Calculated properties

Within r²SCAN, Hf-doped layered hexagonal Al0.75Sc0.25N with charge-compensating cation vacancies (Hf on 6.25%, vacancies on 2.08% of cation sites), layers held flat (in-plane lattice fixed to that of wurtzite (0001) at +1% biaxial strain, one Al32Sc12Hf3N48 special quasirandom structure) (remark: not checked against measurements) is found to have an energy relative to the wurtzite film of 154.1 meV per formula unit.
The reaction PH3(g) + Cl* → PH2* + HCl(g) (exchange with a surface group; the two bonds swap partners) at a surface Si atom on Cl-passivated Si(111) (1.15 nm² supercell) was studied in r2SCAN+rVV10, where its zero-point correction to the adsorption energy before reaction equals 0.02 eV and its zero-point correction to the reaction energy (from the separated reactants to the separated products) equals -0.01 eV.
Within HSE06, the complex formed by Li replacing Ga and a H interstitial (Li(Ga)–H(i)) in monoclinic Ga2O3 (charge +1, spin 1, on the Ga site with 4 O at a mean 1.84 Å, about Cs symmetry, nucleus: Ga with 4 O at 1.82 to 1.85 Å, 3.25 Å from the atom with the most spin) (remark: the isotropic part lacks core polarization) is found to have a principal ⁶⁹Ga hyperfine value (smallest in size) of -20.0 MHz, a principal ⁶⁹Ga hyperfine value (middle in size) of -21.2 MHz and a principal ⁶⁹Ga hyperfine value (largest in size) of -21.4 MHz.
gaseous Ti(SiH3)(NMe2)3 (name: tris(dimethylamido)(silyl)titanium) was studied in binary-encounter-Bethe (BEB) theory on Hartree-Fock orbitals with an ωB97M-V threshold (remark: not checked against measurements), where its electron-impact ionization rate coefficient (Maxwellian electrons, kT = 2 eV) equals 1e-15 m³/s, its electron-impact ionization rate coefficient (Maxwellian electrons, kT = 3 eV) equals 7.2e-15 m³/s, its electron-impact ionization rate coefficient (Maxwellian electrons, kT = 5 eV) equals 4.3e-14 m³/s and its electron-impact ionization rate coefficient (Maxwellian electrons, kT = 10 eV) equals 2.2e-13 m³/s.
Within r²SCAN, an O atom (bonded to 3 In; 3.73 Å from the defect) at an O vacancy holding one H (charge -1; as H on metal; the missing O was bonded to 3 In and 1 Zn; nearest metals In at 2.0 Å, In at 2.0 Å, Zn at 2.3 Å, In at 2.5 Å and In at 3.7 Å) in amorphous In-Ga-Zn oxide (In:Ga:Zn = 5:1:3) (remark: such values missed their lab check; a learned potential made the glass; it may ionize in a larger cell; metals trap two of the electrons, and in HSE06 such forms are almost never as stable as charge +1) is found to have a quadrupole coupling C_Q of ¹⁷O of 6.16 MHz and a field-gradient asymmetry η of 0.41.
Li on Al's site next to Ti on Al's site in wurtzite AlN in P63mc (charge 0, spin 1/2, about Cs symmetry) was studied in DD-PBE0 on HSE06 geometries, where its net spin on all the Al atoms equals 0.00 electrons, its net spin on all the Li atoms equals 0.02 electrons, its net spin on all the N atoms equals 0.97 electrons and its net spin on all the Ti atoms equals 0.00 electrons.
Within PBEsol on rescaled r2SCAN geometries, (100) cleavage through a layer of substitutional Mg on Mo sites in Mo in Im-3m, #229 (2.52 Mg atoms/nm² (1 per 4 primitive surface cells), charge-neutral supercell, cleaved between atomic layers 1.58 Å apart) (remark: not checked against measurements; may be of another magnetic state) is found to have a relaxed work of separation (both faces together) of 6.08 J/m².
a shorted FeCAP made of (001)-oriented Pca21 Hf0.5Zr0.5O2 and (111)-oriented, titanium-terminated TiC electrodes (d = 8 cation planes, ordered cation sublattice, B1-phase TiC strained to be commensurate with the film, one domain, abrupt junctions, P referred to the cubic fluorite parent phase) was studied in RPBE on r2SCAN+rVV10 geometries (remark: the same calculation in r2SCAN+rVV10 missed its lab check; includes any change in the interface's bonding), where its change in the electron barrier on polarization switching (pointing away from the electrode minus toward it) equals 0.43 eV.
Within r2SCAN+rVV10, the reaction Hf-O + H2S → Hf-SH + H-O of one molecule with one Hf-O bond in amorphous-phase HfSiO4 (reactant complex, one 1.97 Å Hf–O bond chosen for a low-energy product, attacked Hf bonded to 6 O, leaving O bonded to 2 Hf at 107° to the reacting bond) (remark: a learned potential made the glass; other bonds change too) is found to have a distance from the attacked Hf to the leaving O of 1.96 Å, a distance from the attacked Hf to the molecule's S of 3.46 Å, a distance from the molecule's S to the transferred H of 1.35 Å and a distance from the leaving O to the transferred H of 4.17 Å.
N on O's site near the interface of SiO2 on the polar faces of Al0.25Ga0.75N (2.5 Å into the amorphous SiO2 from interface 2, the N face, (000-1), of Al0.25Ga0.75N against SiO2, at a site bonded to 2 Si) was studied in HISS (remark: one site in one model; the same calculation in HSE06 missed its lab check), where its effective correlation energy U (charge 0) equals 1.17 eV.
a threefold-coordinated Ge with two Si and one Ge neighbours and an unpaired dangling bond, near SiO2 on relaxed Si0.75Ge0.25(001) (0.9 Å into the Si0.75Ge0.25 from interface 1, total charge 0, reaction: Ge• + H2O → Ge-OH + H) was studied in HSE06 + transition-state theory with a kT/h prefactor (remark: one path at one site in one model; the released atom ends up bonded, not free; an end point may not be fully relaxed; not checked against measurements), where its log10 of the zero-point-corrected forward rate per second (at 125 °C) equals 4.3, its log10 of the zero-point-corrected forward rate per second (at 400 °C) equals 8.1, its log10 of the zero-point-corrected reverse rate per second (at 125 °C) equals 5.1 and its log10 of the zero-point-corrected reverse rate per second (at 400 °C) equals 8.5.
substitutional Mo on Rh sites at the RhAl(110)/O-terminated α-quartz SiO2(0001) coincidence interface (most energetically favourable site, 1 impurity atom per 1.25 nm², cell matching 10:6, misorientation 0°, strain on SiO2 0.9%/-1.1%) was studied in r²SCAN (remark: an idealized interface, with no sites tried inside the SiO2; the partner has distorted), where its shortest Mo-Rh distance from the solute equals 2.54 Å, its shortest Mo-O distance from the solute equals 2.59 Å, its shortest Mo-Al distance from the solute equals 2.91 Å, its Bader charge of the Mo solute equals 0.91 e, its Hirshfeld magnetic moment of the Mo solute equals 0.53 μB and its Voronoi volume of the Mo solute equals 15.8 Å³.
Within PBEsol, the band of the O-H stretch of OH bonded to Si (the higher in wavenumber of 2 such; one mode per cell) at the reacting site before the step La-O-H* + HfCl4 → La-O-HfCl3* + HCl (earlier: LaCp3 binds at O-H and loses Cp as CpH, then H2O replaces the grafted group's Cp with OH, releasing CpH (twice)) on α-cristobalite SiO2(101) with 4.9 single silanols per nm² (1.6 nm² cell) (remark: such values missed their lab check in r2SCAN+rVV10; other bonds also changed, which the equation doesn't show) is found to have a harmonic wavenumber of 3731 cm-1.
the protonolysis reaction InClI2(g) + HI(g) → InI3(g) + HCl(g) was studied in transition-state theory with Eckart tunneling on CCSD(T)//ωB97X-D3(BJ) (remark: the same calculation in ωB97M-V missed its lab check on rates; overstated, as the saddle lies below the reactants; its basis overbinds saddles with such heavy atoms, so the barrier is probably too low), where its log10 of the rate constant in cm³ molecule⁻¹ s⁻¹ (100 °C, high-pressure limit) equals -11.9, its log10 of the rate constant in cm³ molecule⁻¹ s⁻¹ (200 °C, high-pressure limit) equals -12.3, its log10 of the rate constant in cm³ molecule⁻¹ s⁻¹ (300 °C, high-pressure limit) equals -12.5 and its log10 of the rate constant in cm³ molecule⁻¹ s⁻¹ (400 °C, high-pressure limit) equals -12.6.
Within LAK on r2SCAN geometries, an In atom (neighbours O at 2.10, 2.13, 2.17, 2.20 and 2.22 Å; nearest metal Zn at 2.99 Å; 2.16 Å from the defect) at an O vacancy with one H 2.7 Å away (charge 0; as H on metal; the missing O was bonded to 1 In and 3 Zn; the metals nearest to the vacant site are Zn at 1.9 Å, Zn at 2.0 Å, In at 2.2 Å, Zn at 2.2 Å and Zn at 3.1 Å) in amorphous In-Ga-Zn oxide (In:Ga:Zn = 5:1:6) (remark: not checked against measurements; a learned potential made the glass; it may ionize in a larger cell; the isotropic part lacks core polarization; this form is never the stable one in HSE06) is found to have an isotropic ¹¹⁵In hyperfine coupling of 116 MHz, a principal ¹¹⁵In hyperfine value (smallest in size) of 110 MHz, a principal ¹¹⁵In hyperfine value (middle in size) of 111 MHz and a principal ¹¹⁵In hyperfine value (largest in size) of 127 MHz.
Within RPBE//rev-vdW-DF2, the reaction Al(acac)(CH3)* → Al(acac)* + CH3* on Al-terminated NiAl(100) (acac: acetylacetonate) is found to have an activation barrier from the adsorbed reactant of 1.16 eV.
Within LDA on r2SCAN+rVV10 geometries, a shorted FeCAP made of (001)-oriented Pca21 Hf0.5Zr0.5O2 and (100)-oriented, oxygen-terminated RuO2 electrodes (8 cation planes thick, ordered alloy, rutile RuO2 strained to fit the film, abrupt single-domain model, polarization counted from cubic fluorite, with 1/2 O removed for each outermost cation at its top interface, polarized away from the top interface) (remark: not checked against measurements; an energy is sensitive to spin; the reference film became distorted at an interface; includes any change in the interface's reconstruction) is found to have an energy change from the stoichiometric interface (relative to O2 at 0 K, uncorrected) of 2.77 eV per O removed.
Within HSE06 on r2SCAN geometries, the F-43m phase of GaP with Mg-for-Ga substitution at 6.25% of the Ga positions (doping level 1.5×10²¹ cm⁻³) (neutral dopants arranged periodically, fixed undoped r2SCAN cell, without spin-orbit interaction) (remark: not checked against measurements) is found to have a band velocity relative to the undoped band's (corrected for the array's band folding, at the Fermi surface) of 0.93, a spectral weight kept by the unfolded band (at the Fermi surface) of 86 %, a share of the band on Mg (at the Fermi surface) of 1.2 % and a share of the band on the replaced atom before doping (at the Fermi surface) of 1.8 %.
Within r²SCAN, an In atom (with a share of the trapped electrons; neighbours O at 2.17, 2.21, 2.28, 2.29 and 2.33 Å; nearest metal In at 2.84 Å; 3.04 Å from the defect) at interstitial H (charge -1; as a hydroxyl; nearest metals Zn at 2.5 Å, In at 2.7 Å, In at 2.8 Å, In at 3.0 Å and Zn at 3.1 Å) in amorphous In-Ga-Zn oxide (In:Ga:Zn = 2:1:2) (remark: a learned potential made the glass; metals trap two of the electrons, and in HSE06 such forms are almost never as stable as charge +1; includes a lasting rearrangement of the glass) is found to have a gain of s electrons in the atom's sphere (relative to the same atom without the defect) of 0.06.
Within RPBE//r2SCAN+rVV10, the etch step F2(g) → F (on a further Ge) + F (on a further Si), with the surface's Si-Ge and Ge-F parted, and Ge-F formed (the first reaction of F2 near the Si-Si back bond of (*Si)SiF3; once the site has reacted with 2 F2) on Si0.5Ge0.5(100)-(2×1), with one F on each dimer atom (near the site: one Si atom starts bonded to Si at 2.34, Si at 2.36, Si at 2.38, Ge at 2.40 Å, 1.22 nm² cell) (remark: r2SCAN+rVV10 missed its lab check on barriers; another bond may react more easily; one random arrangement of the alloy; the saddle may be that of another motion) is found to have an activation barrier (from the adsorbed state) of 0.14 eV, a transition-state energy (relative to the separated reactants) of 0.33 eV, a reverse barrier of 5.29 eV and an overall barrier (largest rise from any state to a later one) of 0.33 eV.
Within ωB97M-V/SMD//B3LYP-D4, the aqueous cleavage of the Si-N bond of Si(NH2)2F-NHSiH3 (a cluster model of silicon nitride) by HF2⁻ with NH4⁺ (3 further explicit waters, etchant at 1 mol/L, its parts already together, associative path) (remark: this method missed its lab check) is found to have an electronic energy of the third intermediate relative to the separated reactants (adduct) of -124.8 kJ/mol, an electronic energy of the fourth transition state relative to the separated reactants (H transfer) of -121.0 kJ/mol, an electronic energy of the fourth intermediate relative to the separated reactants (adduct) of -153.2 kJ/mol, an electronic energy of the fifth transition state relative to the separated reactants (H transfer) of -107.1 kJ/mol, an electronic energy of the fifth intermediate relative to the separated reactants (adduct) of -143.9 kJ/mol and an electronic energy of the sixth transition state relative to the separated reactants (Si-N breaks) of -103.3 kJ/mol.
Within RPBE at r2SCAN's lattice, the complex formed by Nb replacing Hf and Si replacing Hf (NbHf–SiHf) in monoclinic HfO2 (charge 0, C1 symmetry, local vibrational mode: the highest of 2, mainly a stretch of O-Si) (remark: its lab check passed, but had no case like this) is found to have a harmonic wavenumber of 925 cm-1.
The complex formed by Ca replacing Al and Cl replacing O (CaAl–ClO) in corundum (Al2O3) (charge +1, spin 1/2, about C1 symmetry, nucleus: Al with 6 O at 1.80 to 2.04 Å, 2.01 Å from the atom with the most spin) was studied in HSE06 (remark: the isotropic part lacks core polarization), where its principal ²⁷Al hyperfine value (smallest in size) equals -12.4 MHz, its principal ²⁷Al hyperfine value (middle in size) equals -13.7 MHz and its principal ²⁷Al hyperfine value (largest in size) equals -14.8 MHz.
Within HSE06 on r2SCAN+rVV10 geometries, polar orthorhombic (Pca21) HfO2 with Sr on 3.12% of the cation sites, compensating vacancies on 1.56% of the O sites and uncompensated vacancies on 3.12% of the O sites (stress-free, one quasi-random Hf31SrO61 cell, uniform polarization reversal through the tetragonal structure) is found to have a calculated band gap (at the transition state) of 2.49 eV.
Pb on Zr's site in monoclinic ZrO2 in P21/c (with the pure elements as reservoirs) was studied in HSE06 (remark: a hybrid suits this metal reservoir poorly; not checked against measurements), where its formation energy with Fermi level in mid gap equals 9.02 eV, its most stable charge with Fermi level in mid gap equals 0.00 e, its formation energy with Fermi level at valence band top (charge 0) equals 9.02 eV and its formation energy with Fermi level at valence band top (charge -2) equals 15.10 eV.
Within rev-vdW-DF2, the reaction Zr(N(CH3)2)3(Cp)* → Zr(N(CH3)2)3* + (Cp)* on Al-terminated D023-ZrAl3(110) (remark: this method puts whole depositions too far uphill) is found to have a reaction energy (each species adsorbed separately) of -0.72 eV.
Within r²SCAN, an O atom (bonded to 3 In and 1 Ga; 3.29 Å from the defect) at an O vacancy (charge +2; the missing O was bonded to 3 In and 1 Ga; nearest metals In at 2.4 Å, Ga at 2.5 Å, In at 2.5 Å, In at 2.6 Å and Ga at 3.3 Å) in amorphous In-Ga oxide (In:Ga = 2:1) (remark: not checked against measurements; a learned potential made the glass; includes a lasting rearrangement of the glass; without the cell's charged background, about 0.2 eV higher per unit of positive charge; with the core hole its sign may differ) is found to have an initial-state O 1s binding-energy shift (relative to its element's mean in the defect-free film) of 0.56 eV and an initial-state O 1s binding-energy shift (relative to the same atom without the defect) of 0.17 eV.
Within harmonic transition-state theory on rev-vdW-DF2, CH2C(O)O* → CHC(O)O* + H* on Pt(111) (remark: this method missed its lab check on barriers) is found to have a log10 of the forward rate constant in s⁻¹ (200 °C) of 8.1, a log10 of the forward rate constant in s⁻¹ (300 °C) of 9.0, a log10 of the forward rate constant in s⁻¹ (400 °C) of 9.7 and a log10 of the backward rate constant in s⁻¹ (300 °C, per site at unit coverages) of 7.0.
Within one-shot HSE06 on r2SCAN+rVV10 orbitals and geometries, a free-standing (100) film of 6 cation layers cut from polar orthorhombic (Pca21) ZrO2 (polar axis c, 1×2 cell, bare, doped with 1 Mg for Zr and 1 O vacancy per 51 Å² cell, dopants in the outermost cation layer) (remark: the same calculation in r2SCAN+rVV10 missed its lab check; the doped film is only metastable; the doped film is only metastable with the dopants in the middle; includes a rearrangement of a face with the dopants in the middle) is found to have a segregation energy from the film's middle (negative if favorable) of -1.268 eV per Mg.
diffusion of Ni along the fcc Rh Σ5 (210)[001] symmetric tilt GB was studied in PBEsol (remark: the same calculation in r2SCAN missed its lab check), where its segregation energy from its most stable site in bulk Rh (negative if bound) equals -0.25 eV.
the wet-etch step in which HF in water breaks the Si-Cl bond of SiH3-Cl (associative pathway, 3 additional explicit waters, etchant concentration 1 mol/L) was studied in ωB97M-V/SMD//B3LYP-D4 (remark: this method missed its lab check; no saddle was found, so a constrained structure stands in for it), where its electronic energy of the second transition state relative to the separated reactants (Si-Cl breaks) equals -30.9 kJ/mol.
An ordered monolayer of the phosphonic acid C10H6F17O3P (R-PO(OH)2 → RPO3H* + H*, R = 1H,1H,2H,2H-perfluorodecyl, H* on a surface anion) on bare MgO(100) (3.79 molecules per nm², 2 per cell) was studied in BEEF-vdW on rev-vdW-DF2 geometries (remark: this kind of calculation missed its lab check; such changes were mostly too negative; protons moved, so the layer isn't quite the equation's product; the molecules pull a cation off the surface, and may etch it), where its change in work function on coating (the step in the vacuum level, with no band bending) equals 1.69 eV.